Calculations on a freestanding (100)-oriented tetragonal Hf0.5Zr0.5O2 (P42/nmc) thin film with a thickness of 8 cation layers (indexing basis (a, b, c) = (3.6, 3.6, 5.2) Å, interleaved Hf and Zr planes, ε∥ = +1.5% (biaxial), both faces bare) with r2SCAN+rVV10 (remark: not checked against measurements) yield a longitudinal in-plane stress along the cell's 5.26 Å side in an equally strained bulk crystal (tension taken as positive) of 4.48 GPa, an in-plane stress perpendicular to the 5.26 Å cell edge in the bulk crystal at the same strain (tensile positive) of 3.47 GPa and an unsigned in-plane shear stress of the strain-matched bulk in the direction of the 5.26 Å cell edge of 0.04 GPa.